Relaxed structures from a DFT study of these cases, among others:
- the reaction 1/2 F2(g) → F(surface) on initially bare Ag(100), after adsorbing 0.8 F per nm²
- the reaction F(g) → F(surface) on initially bare Ag(100), after adsorbing 0.8 F per nm²
- the reaction HF(g) → F(surface) + 1/2 H2(g) on initially bare Ag(100), after adsorbing 0.8 F per nm²
- the removal of one surface atom as Ag(g) on initially bare Ag(100), after adsorbing 0.8 F per nm²
- the removal of one surface atom as Ag(g) on bare Ag(100)
- the reaction 1/2 F2(g) → F(surface) on initially bare Ag(100), after adsorbing 3.0 F per nm²
- the reaction F(g) → F(surface) on initially bare Ag(100), after adsorbing 3.0 F per nm²
- the reaction HF(g) → F(surface) + 1/2 H2(g) on initially bare Ag(100), after adsorbing 3.0 F per nm²

They can include metastable forms and reference structures, such as a clean host or a free molecule. Learned potentials proposed many of the starting structures, and made any amorphous part.

The surface at one coverage (Ag80F), relaxed in r2SCAN+rVV10 with the first 32 atoms held:
81
Lattice="11.5303 0 0 0 11.5303 0 0 0 28" pbc="T T F"
Ag 1.441 1.441 2
Ag 4.324 1.441 2
Ag 7.206 1.441 2
Ag 10.089 1.441 2
Ag 1.441 4.324 2
Ag 4.324 4.324 2
Ag 7.206 4.324 2
Ag 10.089 4.324 2
Ag 1.441 7.206 2
Ag 4.324 7.206 2
Ag 7.206 7.206 2
Ag 10.089 7.206 2
Ag 1.441 10.089 2
Ag 4.324 10.089 2
Ag 7.206 10.089 2
Ag 10.089 10.089 2
Ag 0 0 4.038
Ag 2.883 0 4.038
Ag 5.765 0 4.038
Ag 8.648 0 4.038
Ag 0 2.883 4.038
Ag 2.883 2.883 4.038
Ag 5.765 2.883 4.038
Ag 8.648 2.883 4.038
Ag 0 5.765 4.038
Ag 2.883 5.765 4.038
Ag 5.765 5.765 4.038
Ag 8.648 5.765 4.038
Ag 0 8.648 4.038
Ag 2.883 8.648 4.038
Ag 5.765 8.648 4.038
Ag 8.648 8.648 4.038
Ag 1.444 1.442 6.078
Ag 4.321 1.438 6.07
Ag 7.21 1.438 6.07
Ag 10.088 1.441 6.078
Ag 1.444 4.324 6.078
Ag 4.321 4.327 6.07
Ag 7.21 4.327 6.07
Ag 10.087 4.324 6.078
Ag 1.445 7.203 6.079
Ag 4.325 7.205 6.078
Ag 7.206 7.205 6.078
Ag 10.086 7.203 6.079
Ag 1.445 10.092 6.079
Ag 4.325 10.091 6.078
Ag 7.206 10.091 6.078
Ag 10.086 10.092 6.079
Ag 2.892 0.009 8.128
Ag 5.766 0.017 8.123
Ag 8.64 0.009 8.128
Ag 0.001 2.883 8.103
Ag 2.9 2.883 8.122
Ag 5.766 2.883 8.089
Ag 8.632 2.883 8.122
Ag 5.766 5.749 8.123
Ag 0.001 5.773 8.108
Ag 2.892 5.757 8.129
Ag 8.639 5.756 8.128
Ag 0.001 8.648 8.119
Ag 2.876 8.648 8.108
Ag 5.766 8.648 8.104
Ag 8.656 8.648 8.108
Ag 0.001 11.523 8.108
Ag 1.427 1.442 10.107
Ag 4.283 1.401 10.145
Ag 7.249 1.401 10.145
Ag 10.105 1.442 10.107
Ag 1.426 4.324 10.107
Ag 10.105 4.324 10.107
Ag 4.283 4.365 10.145
Ag 7.249 4.365 10.145
Ag 1.441 7.208 10.119
Ag 4.324 7.222 10.107
Ag 7.207 7.222 10.107
Ag 10.091 7.208 10.119
Ag 1.441 10.089 10.119
Ag 4.324 10.075 10.107
Ag 7.207 10.075 10.107
Ag 10.09 10.088 10.119
F 5.766 2.883 11.344

The surface at one coverage (Ag80F4), relaxed in r2SCAN+rVV10 with the first 32 atoms held:
84
Lattice="11.5303 0 0 0 11.5303 0 0 0 28" pbc="T T F"
Ag 1.441 1.441 2
Ag 4.324 1.441 2
Ag 7.206 1.441 2
Ag 10.089 1.441 2
Ag 1.441 4.324 2
Ag 4.324 4.324 2
Ag 7.206 4.324 2
Ag 10.089 4.324 2
Ag 1.441 7.206 2
Ag 4.324 7.206 2
Ag 7.206 7.206 2
Ag 10.089 7.206 2
Ag 1.441 10.089 2
Ag 4.324 10.089 2
Ag 7.206 10.089 2
Ag 10.089 10.089 2
Ag 0 0 4.038
Ag 2.883 0 4.038
Ag 5.765 0 4.038
Ag 8.648 0 4.038
Ag 0 2.883 4.038
Ag 2.883 2.883 4.038
Ag 5.765 2.883 4.038
Ag 8.648 2.883 4.038
Ag 0 5.765 4.038
Ag 2.883 5.765 4.038
Ag 5.765 5.765 4.038
Ag 8.648 5.765 4.038
Ag 0 8.648 4.038
Ag 2.883 8.648 4.038
Ag 5.765 8.648 4.038
Ag 8.648 8.648 4.038
Ag 1.453 1.435 6.068
Ag 4.32 1.44 6.072
Ag 7.211 1.44 6.072
Ag 10.078 1.435 6.068
Ag 1.455 4.324 6.075
Ag 4.321 4.318 6.076
Ag 7.21 4.319 6.076
Ag 10.076 4.324 6.075
Ag 1.445 7.211 6.076
Ag 4.311 7.206 6.075
Ag 7.22 7.206 6.075
Ag 10.086 7.212 6.076
Ag 1.446 10.09 6.072
Ag 4.313 10.095 6.068
Ag 7.218 10.095 6.068
Ag 10.085 10.09 6.072
Ag 0.001 0.02 8.083
Ag 0 2.875 8.09
Ag 2.861 2.858 8.131
Ag 5.766 2.867 8.086
Ag 8.67 2.859 8.131
Ag 0.001 5.739 8.094
Ag 2.883 5.765 8.118
Ag 5.766 5.791 8.093
Ag 8.649 5.765 8.118
Ag 0.001 8.663 8.085
Ag 2.905 8.672 8.131
Ag 5.766 8.655 8.09
Ag 8.626 8.672 8.131
Ag 5.766 11.51 8.084
Ag 2.883 0 8.157
Ag 8.648 0 8.156
Ag 4.302 1.499 10.128
Ag 7.229 1.499 10.127
Ag 4.345 4.32 10.079
Ag 7.185 4.32 10.079
Ag 1.502 4.386 10.133
Ag 10.028 4.386 10.134
Ag 4.264 7.143 10.134
Ag 7.267 7.144 10.133
Ag 1.42 7.21 10.079
Ag 10.111 7.21 10.079
Ag 1.464 10.031 10.127
Ag 10.067 10.031 10.127
Ag 1.49 1.448 10.172
Ag 10.042 1.446 10.172
Ag 4.277 10.083 10.172
Ag 7.255 10.084 10.172
F 5.766 0.084 11.314
F 0 3.011 11.303
F 5.765 8.519 11.303
F 0.002 11.447 11.314

The surface at one coverage (Ag80F8), relaxed in r2SCAN+rVV10 with the first 32 atoms held:
88
Lattice="11.5303 0 0 0 11.5303 0 0 0 28" pbc="T T F"
Ag 1.441 1.441 2
Ag 4.324 1.441 2
Ag 7.206 1.441 2
Ag 10.089 1.441 2
Ag 1.441 4.324 2
Ag 4.324 4.324 2
Ag 7.206 4.324 2
Ag 10.089 4.324 2
Ag 1.441 7.206 2
Ag 4.324 7.206 2
Ag 7.206 7.206 2
Ag 10.089 7.206 2
Ag 1.441 10.089 2
Ag 4.324 10.089 2
Ag 7.206 10.089 2
Ag 10.089 10.089 2
Ag 0 0 4.038
Ag 2.883 0 4.038
Ag 5.765 0 4.038
Ag 8.648 0 4.038
Ag 0 2.883 4.038
Ag 2.883 2.883 4.038
Ag 5.765 2.883 4.038
Ag 8.648 2.883 4.038
Ag 0 5.765 4.038
Ag 2.883 5.765 4.038
Ag 5.765 5.765 4.038
Ag 8.648 5.765 4.038
Ag 0 8.648 4.038
Ag 2.883 8.648 4.038
Ag 5.765 8.648 4.038
Ag 8.648 8.648 4.038
Ag 1.436 1.446 6.076
Ag 4.32 1.447 6.066
Ag 7.211 1.447 6.066
Ag 10.094 1.446 6.076
Ag 1.436 4.318 6.076
Ag 4.32 4.318 6.066
Ag 7.211 4.318 6.066
Ag 10.094 4.318 6.076
Ag 1.436 7.212 6.076
Ag 4.32 7.212 6.066
Ag 7.211 7.212 6.066
Ag 10.094 7.211 6.076
Ag 1.436 10.084 6.076
Ag 4.32 10.084 6.066
Ag 7.211 10.083 6.066
Ag 10.094 10.083 6.076
Ag 0 0 8.096
Ag 2.887 0 8.096
Ag 5.765 0 8.094
Ag 8.643 -0.001 8.096
Ag 2.864 2.882 8.13
Ag 5.765 2.883 8.095
Ag 8.665 2.882 8.131
Ag 0 5.765 8.096
Ag 2.887 5.765 8.096
Ag 5.765 5.765 8.094
Ag 8.643 5.764 8.096
Ag 2.865 8.647 8.13
Ag 5.765 8.647 8.096
Ag 8.665 8.647 8.131
Ag 0 2.882 8.177
Ag 0 8.647 8.176
Ag 4.335 1.448 10.113
Ag 7.195 1.447 10.114
Ag 4.336 4.316 10.113
Ag 7.193 4.316 10.113
Ag 4.336 7.212 10.114
Ag 7.195 7.212 10.114
Ag 4.336 10.081 10.113
Ag 7.193 10.081 10.113
Ag 1.462 1.494 10.171
Ag 10.067 1.492 10.17
Ag 1.463 4.271 10.17
Ag 10.068 4.27 10.171
Ag 1.463 7.258 10.17
Ag 10.068 7.257 10.17
Ag 1.462 10.036 10.17
Ag 10.067 10.035 10.171
F 0 5.765 11.249
F 0 11.529 11.249
F 2.953 5.763 11.328
F 8.578 5.761 11.328
F 2.953 11.528 11.328
F 8.578 11.527 11.328
F 5.765 2.879 11.374
F 5.765 8.645 11.374

The surface at one coverage (Ag80F12), relaxed in r2SCAN+rVV10 with the first 32 atoms held:
92
Lattice="11.5303 0 0 0 11.5303 0 0 0 28" pbc="T T F"
Ag 1.441 1.441 2
Ag 4.324 1.441 2
Ag 7.206 1.441 2
Ag 10.089 1.441 2
Ag 1.441 4.324 2
Ag 4.324 4.324 2
Ag 7.206 4.324 2
Ag 10.089 4.324 2
Ag 1.441 7.206 2
Ag 4.324 7.206 2
Ag 7.206 7.206 2
Ag 10.089 7.206 2
Ag 1.441 10.089 2
Ag 4.324 10.089 2
Ag 7.206 10.089 2
Ag 10.089 10.089 2
Ag 0 0 4.038
Ag 2.883 0 4.038
Ag 5.765 0 4.038
Ag 8.648 0 4.038
Ag 0 2.883 4.038
Ag 2.883 2.883 4.038
Ag 5.765 2.883 4.038
Ag 8.648 2.883 4.038
Ag 0 5.765 4.038
Ag 2.883 5.765 4.038
Ag 5.765 5.765 4.038
Ag 8.648 5.765 4.038
Ag 0 8.648 4.038
Ag 2.883 8.648 4.038
Ag 5.765 8.648 4.038
Ag 8.648 8.648 4.038
Ag 1.442 1.44 6.074
Ag 4.323 1.44 6.074
Ag 7.207 1.44 6.074
Ag 10.088 1.44 6.074
Ag 1.442 4.324 6.074
Ag 4.323 4.324 6.074
Ag 7.207 4.324 6.074
Ag 10.088 4.324 6.074
Ag 1.442 7.206 6.074
Ag 4.323 7.206 6.074
Ag 7.207 7.206 6.074
Ag 10.088 7.206 6.074
Ag 1.442 10.089 6.074
Ag 4.323 10.089 6.074
Ag 7.207 10.089 6.074
Ag 10.088 10.09 6.074
Ag 0 0 8.116
Ag 2.883 -0.001 8.105
Ag 5.765 0 8.116
Ag 8.648 -0.001 8.105
Ag 0 2.882 8.098
Ag 2.882 2.882 8.116
Ag 5.765 2.882 8.098
Ag 8.648 2.882 8.117
Ag 0 5.765 8.116
Ag 2.883 5.765 8.105
Ag 5.765 5.765 8.116
Ag 8.648 5.765 8.105
Ag 0 8.648 8.098
Ag 2.883 8.648 8.116
Ag 5.765 8.648 8.098
Ag 8.648 8.647 8.116
Ag 1.498 1.383 10.145
Ag 4.267 1.384 10.145
Ag 7.263 1.383 10.145
Ag 10.032 1.383 10.145
Ag 1.498 4.38 10.145
Ag 4.267 4.38 10.146
Ag 7.263 4.38 10.145
Ag 10.032 4.381 10.146
Ag 1.498 7.149 10.145
Ag 4.268 7.149 10.145
Ag 7.263 7.149 10.145
Ag 10.033 7.15 10.145
Ag 1.498 10.145 10.145
Ag 4.268 10.145 10.145
Ag 7.263 10.145 10.145
Ag 10.033 10.145 10.145
F 0 2.882 11.049
F 5.765 2.882 11.051
F 0 8.647 11.053
F 5.765 8.647 11.052
F 0.001 -0.001 11.31
F 5.765 -0.001 11.31
F 2.883 2.882 11.31
F 8.648 2.882 11.309
F 0.001 5.764 11.31
F 5.766 5.764 11.31
F 2.883 8.647 11.31
F 8.648 8.647 11.31

The surface at one coverage (Ag80F16), relaxed in r2SCAN+rVV10 with the first 32 atoms held:
96
Lattice="11.5303 0 0 0 11.5303 0 0 0 28" pbc="T T F"
Ag 1.441 1.441 2
Ag 4.324 1.441 2
Ag 7.206 1.441 2
Ag 10.089 1.441 2
Ag 1.441 4.324 2
Ag 4.324 4.324 2
Ag 7.206 4.324 2
Ag 10.089 4.324 2
Ag 1.441 7.206 2
Ag 4.324 7.206 2
Ag 7.206 7.206 2
Ag 10.089 7.206 2
Ag 1.441 10.089 2
Ag 4.324 10.089 2
Ag 7.206 10.089 2
Ag 10.089 10.089 2
Ag 0 0 4.038
Ag 2.883 0 4.038
Ag 5.765 0 4.038
Ag 8.648 0 4.038
Ag 0 2.883 4.038
Ag 2.883 2.883 4.038
Ag 5.765 2.883 4.038
Ag 8.648 2.883 4.038
Ag 0 5.765 4.038
Ag 2.883 5.765 4.038
Ag 5.765 5.765 4.038
Ag 8.648 5.765 4.038
Ag 0 8.648 4.038
Ag 2.883 8.648 4.038
Ag 5.765 8.648 4.038
Ag 8.648 8.648 4.038
Ag 1.442 1.435 6.081
Ag 4.326 1.434 6.087
Ag 7.206 1.445 6.069
Ag 10.087 1.435 6.088
Ag 1.442 4.32 6.069
Ag 4.322 4.33 6.087
Ag 7.207 4.33 6.08
Ag 10.092 4.33 6.088
Ag 1.441 7.21 6.069
Ag 4.322 7.199 6.088
Ag 7.206 7.2 6.08
Ag 10.091 7.2 6.087
Ag 1.441 10.095 6.08
Ag 4.326 10.095 6.087
Ag 7.206 10.085 6.069
Ag 10.086 10.095 6.088
Ag 5.721 0 8.098
Ag 8.691 0 8.098
Ag 2.911 2.832 8.107
Ag 11.503 2.832 8.106
Ag 5.738 2.932 8.105
Ag 8.676 2.933 8.105
Ag 2.927 5.764 8.098
Ag 11.487 5.767 8.098
Ag 5.738 8.597 8.106
Ag 8.675 8.598 8.106
Ag 2.91 8.698 8.105
Ag 11.502 8.698 8.106
Ag 0.008 0 8.174
Ag 2.874 0 8.174
Ag 5.774 5.765 8.174
Ag 8.64 5.765 8.173
F 7.207 1.449 9.359
F 1.441 4.317 9.357
F 1.442 7.215 9.359
F 7.205 10.081 9.358
Ag 4.394 1.42 10.146
Ag 10.019 1.421 10.145
Ag 4.26 4.344 10.146
Ag 10.158 4.346 10.145
Ag 4.252 7.185 10.144
Ag 10.156 7.186 10.146
Ag 4.391 10.109 10.144
Ag 10.02 10.111 10.146
Ag 1.443 1.399 10.16
Ag 7.206 4.361 10.16
Ag 7.208 7.164 10.16
Ag 1.441 10.127 10.16
F 2.904 2.697 11.337
F 11.51 2.691 11.339
F 5.746 3.068 11.344
F 8.671 3.074 11.341
F 5.744 8.453 11.339
F 8.667 8.463 11.34
F 2.904 8.839 11.343
F 11.508 8.835 11.341
F 9.089 0.001 11.682
F 3.325 5.764 11.681
F 11.086 5.766 11.684
F 5.32 11.529 11.683
Ag 7.21 1.402 11.944
Ag 1.439 4.363 11.942
Ag 1.443 7.168 11.944
Ag 7.201 10.127 11.944

The surface at one coverage (Ag80F24), relaxed in r2SCAN+rVV10 with the first 32 atoms held:
104
Lattice="11.5303 0 0 0 11.5303 0 0 0 28" pbc="T T F"
Ag 1.441 1.441 2
Ag 4.324 1.441 2
Ag 7.206 1.441 2
Ag 10.089 1.441 2
Ag 1.441 4.324 2
Ag 4.324 4.324 2
Ag 7.206 4.324 2
Ag 10.089 4.324 2
Ag 1.441 7.206 2
Ag 4.324 7.206 2
Ag 7.206 7.206 2
Ag 10.089 7.206 2
Ag 1.441 10.089 2
Ag 4.324 10.089 2
Ag 7.206 10.089 2
Ag 10.089 10.089 2
Ag 0 0 4.038
Ag 2.883 0 4.038
Ag 5.765 0 4.038
Ag 8.648 0 4.038
Ag 0 2.883 4.038
Ag 2.883 2.883 4.038
Ag 5.765 2.883 4.038
Ag 8.648 2.883 4.038
Ag 0 5.765 4.038
Ag 2.883 5.765 4.038
Ag 5.765 5.765 4.038
Ag 8.648 5.765 4.038
Ag 0 8.648 4.038
Ag 2.883 8.648 4.038
Ag 5.765 8.648 4.038
Ag 8.648 8.648 4.038
Ag 4.321 1.44 6.049
Ag 7.211 1.443 6.05
Ag 10.086 1.44 6.049
Ag 4.319 4.325 6.049
Ag 7.21 4.322 6.049
Ag 10.085 4.325 6.05
Ag 1.445 7.208 6.05
Ag 4.319 7.205 6.049
Ag 7.21 7.208 6.049
Ag 10.085 7.205 6.05
Ag 1.445 10.088 6.05
Ag 4.319 10.09 6.049
Ag 7.21 10.088 6.05
Ag 10.085 10.09 6.049
Ag 1.446 1.443 6.05
Ag 1.445 4.323 6.05
F 0.022 0.003 7.519
F 5.788 0.002 7.518
F 5.743 2.885 7.519
F 11.509 2.885 7.52
F 0.021 5.767 7.52
F 5.787 5.768 7.518
F 5.741 8.65 7.518
F 11.508 8.65 7.519
F 2.884 1.438 7.938
F 8.651 1.438 7.937
F 2.882 4.323 7.937
F 8.646 4.321 7.938
F 2.883 7.205 7.937
F 8.647 7.204 7.937
F 2.882 10.088 7.938
F 8.646 10.087 7.937
Ag 4.331 0 9.438
Ag 10.096 0 9.439
Ag 1.432 2.884 9.444
Ag 7.198 2.882 9.44
Ag 4.33 5.765 9.44
Ag 10.096 5.765 9.442
Ag 1.432 8.648 9.439
Ag 7.197 8.646 9.438
Ag 1.45 0.001 9.461
Ag 7.215 -0.001 9.46
Ag 4.313 2.883 9.46
Ag 10.079 2.883 9.46
Ag 1.449 5.765 9.461
Ag 7.215 5.764 9.46
Ag 4.312 8.647 9.461
Ag 10.078 8.647 9.462
Ag 5.764 1.44 11.426
Ag 11.528 1.441 11.427
Ag 5.764 4.323 11.427
Ag 11.529 4.324 11.43
Ag 5.762 7.205 11.426
Ag 11.528 7.206 11.428
Ag 5.763 10.088 11.426
Ag 11.529 10.089 11.427
Ag 2.881 1.442 11.466
Ag 8.647 1.441 11.465
Ag 2.881 4.324 11.466
Ag 8.646 4.324 11.465
Ag 2.881 7.207 11.466
Ag 8.645 7.206 11.466
Ag 2.88 10.09 11.465
Ag 8.646 10.088 11.464
F 4.34 0 12.688
F 1.422 2.882 12.691
F 7.189 2.881 12.688
F 4.339 5.761 12.689
F 10.105 5.763 12.69
F 1.422 8.646 12.689
F 7.186 8.645 12.688
F 10.106 11.527 12.689

The surface at one coverage (Ag80F32), relaxed in r2SCAN+rVV10 with the first 32 atoms held:
112
Lattice="11.5303 0 0 0 11.5303 0 0 0 28" pbc="T T F"
Ag 1.441 1.441 2
Ag 4.324 1.441 2
Ag 7.206 1.441 2
Ag 10.089 1.441 2
Ag 1.441 4.324 2
Ag 4.324 4.324 2
Ag 7.206 4.324 2
Ag 10.089 4.324 2
Ag 1.441 7.206 2
Ag 4.324 7.206 2
Ag 7.206 7.206 2
Ag 10.089 7.206 2
Ag 1.441 10.089 2
Ag 4.324 10.089 2
Ag 7.206 10.089 2
Ag 10.089 10.089 2
Ag 0 0 4.038
Ag 2.883 0 4.038
Ag 5.765 0 4.038
Ag 8.648 0 4.038
Ag 0 2.883 4.038
Ag 2.883 2.883 4.038
Ag 5.765 2.883 4.038
Ag 8.648 2.883 4.038
Ag 0 5.765 4.038
Ag 2.883 5.765 4.038
Ag 5.765 5.765 4.038
Ag 8.648 5.765 4.038
Ag 0 8.648 4.038
Ag 2.883 8.648 4.038
Ag 5.765 8.648 4.038
Ag 8.648 8.648 4.038
Ag 1.441 1.473 6.044
Ag 4.323 1.473 6.044
Ag 7.206 1.473 6.044
Ag 10.089 1.473 6.044
Ag 1.441 7.177 6.046
Ag 4.324 7.177 6.046
Ag 7.206 7.177 6.046
Ag 10.089 7.177 6.046
Ag 1.441 10.089 6.024
Ag 4.323 10.089 6.024
Ag 7.206 10.089 6.024
Ag 10.089 10.089 6.024
Ag 1.441 4.325 6.133
Ag 4.324 4.325 6.133
Ag 7.207 4.325 6.133
Ag 10.089 4.325 6.133
F 2.88 8.659 7.406
F 5.762 8.659 7.406
F 8.645 8.659 7.406
F 11.527 8.659 7.406
F 0.001 11.522 7.404
F 2.884 11.522 7.404
F 5.766 11.521 7.404
F 8.649 11.521 7.404
F 2.878 2.849 7.488
F 5.76 2.849 7.488
F 8.643 2.849 7.488
F 11.526 2.849 7.488
F 0 5.801 7.487
F 2.883 5.801 7.487
F 5.765 5.8 7.487
F 8.648 5.801 7.487
Ag 1.44 0.307 9.295
Ag 4.323 0.307 9.294
Ag 7.206 0.307 9.294
Ag 10.088 0.307 9.294
Ag 1.439 8.355 9.299
Ag 4.321 8.355 9.299
Ag 7.204 8.355 9.299
Ag 10.086 8.355 9.299
Ag -0.001 2.539 9.732
Ag 2.882 2.539 9.732
Ag 5.764 2.539 9.732
Ag 8.647 2.539 9.732
Ag 2.88 6.121 9.728
Ag 5.763 6.121 9.728
Ag 8.645 6.121 9.728
Ag 11.528 6.121 9.728
F 2.881 10.096 9.918
F 5.763 10.096 9.918
F 8.646 10.096 9.918
F 11.529 10.096 9.918
F 1.439 4.33 10.049
F 4.322 4.33 10.049
F 7.204 4.33 10.05
F 10.087 4.33 10.05
Ag -0.001 0.287 11.758
Ag 2.881 0.287 11.758
Ag 5.764 0.287 11.758
Ag 8.647 0.287 11.758
Ag 2.879 8.365 11.762
Ag 5.762 8.364 11.762
Ag 8.644 8.364 11.762
Ag 11.527 8.365 11.762
Ag 1.441 2.627 12.151
Ag 4.324 2.627 12.151
Ag 7.206 2.627 12.151
Ag 10.089 2.627 12.151
Ag 1.439 6.023 12.152
Ag 4.322 6.022 12.152
Ag 7.204 6.022 12.152
Ag 10.087 6.022 12.152
F 1.438 10.091 12.48
F 4.321 10.091 12.48
F 7.203 10.091 12.48
F 10.086 10.091 12.48
F -0.001 4.324 12.87
F 2.882 4.325 12.87
F 5.764 4.324 12.87
F 8.647 4.324 12.87
